Computed values

crystal, symmetry, case, functional, remark, result
monoclinic HfO2, P21/c, Nb on Hf's site next to interstitial N, r2SCAN meta-GGA, Nb_Hf–N_i(-2) can rearrange into a lower defect; Nb_Hf–N_i can rearrange into a lower defect; N_i(-3) can rearrange into a lower defect; the host may rearrange around N_i(-3); N_i can rearrange into a lower defect, "binding energy of the complex (Nb(Hf)^• + N(i)′′′ -> (Nb(Hf)-N(i))′′, positive if bound) 1.33 eV"
Sr2MgTeO6, C2/m, "point defect N(O), site 8j at 0.02 0.26 0.28", DD-RSH-CAM, -, trap level E_t − E_v (+/0) 2.58 eV; trap depth E_c − E_t (+/0) 3.81 eV; trap level E_t − E_v (0/-) 3.63 eV; trap depth E_c − E_t (0/-) 2.75 eV
SnGeO4, I41md, self-trapped hole, r2SCAN meta-GGA, -, E_ST 0.13 eV; level position above the VBM 1.04 eV; lattice distortion energy 0.91 eV; hopping barrier 0.11 eV
clinopyroxene CaFeSi2O6, -, -, r2SCAN+U, -, Si–O nearest-neighbor distance 1.59 Å; Fe–O nearest-neighbor distance 2.09 Å; Ca–O nearest-neighbor distance 2.33 Å
Ti2FeNiSb2, R3m, "(10-11) surface plane, top layer Ti, then Sb and Fe and, on the other side, top layer Ni, then Sb", r2SCAN meta-GGA, -, average surface energy 2.10 J/m^2; isotropic part of the mean tensile surface stress 1.5 N/m
BaCa2(CO3)2F2, Cmcm, K on Ba's site, r2SCAN with HSE06 band edges, further charges may be stable, luminescence band width at 300 K for capture of an electron by the defect with charge 0 0.78 eV
Sr2Bi2O2Se3, C2/m, "point defect N(O), in the growth that favours it most", r2SCAN with HSE06 band edges, -, defect formation energy at the valence band maximum (q = +3) 3.52 eV; defect formation energy at the valence band maximum (q = +2) 3.84 eV; defect formation energy at the valence band maximum (q = +1) 4.16 eV; defect formation energy at the valence band maximum (q = 0) 3.54 eV; defect formation energy at the valence band maximum (q = -1) 3.86 eV
MgSi2B12, Pnma, "point defect V(Mg), in the growth that favours it most", r2SCAN with HSE06 band edges, further charges may be stable, defect formation energy at the valence band maximum (q = -2) 2.81 eV
wurtzite AlN, P63mc, Be(Al)–V(Al) pair, HSE06 hybrid DFT, Be_Al–v_Al(+1) can rearrange into a lower defect; the host may rearrange around Be_Al–v_Al(+1); Be_Al–v_Al can rearrange into a lower defect, trap level E_t − E_v (+/0) 1.49 eV; trap depth E_c − E_t (+/0) 4.11 eV
Ba6Te3SeS2, C2/m, point defect N(Se), r2SCAN+rVV10 with HSE06 band edges, -, luminescence band width at 300 K for capture of a hole by the defect with charge -1 0.41 eV
SrMg4Ag2, P42/mnm, "(100) surface plane, top layer a half-occupied layer of Sr, then Mg", r2SCAN meta-GGA, -, mean in-plane tensile surface stress 0.2 N/m
Ni0.125Mg0.875O, Fm-3m, random alloy, r2SCAN+U, -, ΔH_mix -3.4 meV/atom; interaction parameter Ω -0.062 eV per shared site; spin magnetisation per atom 0.00 μB per atom; volumetric mass density 4.00 g cm⁻³; excess volume relative to Vegard's law -0.1 %
Pr2Pd2In, P4/mbm, "(100) surface plane, top layer a half-occupied layer of In, then Pd", r2SCAN meta-GGA, -, mean in-plane tensile surface stress 0.3 N/m
Hf3Ni4Sb4, I-42m, "(100) surface, ending in 2 Ni over Hf3Sb4", r2SCAN meta-GGA, -, "surface relaxation Δz of the outer Ni atoms (relative to the slab center, outward positive) -0.22 Å"
Zn2SeS, P3m1, "point defect F(Se), in the growth that favours it most", r2SCAN with HSE06 band edges, -, defect formation energy at the valence band maximum (q = +1) -0.47 eV; defect formation energy at the valence band maximum (q = -1) 3.69 eV; defect formation energy at the valence band maximum (q = -2) 7.11 eV
Sc5Se6, C2/m, -, r2SCAN meta-GGA, -, Sc–Se nearest-neighbor distance 2.69 Å